Simulation summary

With DFT-r2SCAN, we obtain for yttrium scandium indium nitride (Y2ScInN4) (P4/mmm, no. 123) (-1% biaxial strain in the (001) plane) a softest optical mode frequency at q = 0 (negative if unstable) of -170.1 cm⁻¹.